First-principles data

formula; case; theory; remark; change in the cell's dipole moment on adsorption (positive if its positive end points outward) [e Å]; zero-point correction to the adsorption energy, ΔE_ZPE [eV]; adsorption entropy from harmonic vibrational frequencies at 250 °C and 1 bar [J/(mol K)]
monoclinic ZrO2(-111) terminated by 4.5 bridging OH per nm² and carrying the product of the step O-H* + MoOF4 → O-MoOF3* + HF; H2 adsorbed, 1.33 nm² cell; r²SCAN+rVV10; includes a rearrangement of the surface; -0.03; 0.12; -105